DFT results

Q: What does PBE give for Hf3VN4 (space group Pm-3m) (remark: not the ground state)?
A: The N(E) within ~0.2 eV of EF is 0.387 states/eV per atom, the degree of spin polarisation around EF is 25.25 % and the highest spin magnetic moment among all atomic sites is 1.723 μ_B.

Q: What does AM05 give for zinc-blende boron arsenide (under biaxial strain of +2.4% in the (110) plane, other dimensions fixed)?
A: The strain energy per atom is 17.09 meV/atom and the average in-plane stress (tensile positive) is 8.027 GPa.

Task: estimate the PBE result for body-centered tetragonal tin (space group I4/mmm).
Answer: N(E) within ~0.4 eV of EF 0.540 states/eV per atom

Q: What does optB88-vdW give for GaAlNP (space group Pmm2) (remark: doubtful)?
A: The N(E) within ~0.2 eV of EF is 0.030 states/eV per atom.